First-principles data

With r2SCAN, we obtain for Os on the Pd site in hexagonal Pd2Si (P-62m) (the lowest of the inequivalent sites) a net Bader charge of osmium of -1.31 e, an atomic magnetic moment of osmium of 0 μB, a relaxation volume of 0.7 Å3, a closest Os-Si contact of 2.35 Å and a closest Os-Pd contact of 2.89 Å.